First-principles data

compound & space group & method & mean atomic volume [Å3/atom] \\
\hline
orthorhombic Sm$_3$Co$_3$Ga & No. 63 & DFT-PBE & 19.8 \\
tetragonal scandium niobate (ScNbO$_4$) & No. 115 & PET-OMat-S (machine-learned potential) & 11.0 \\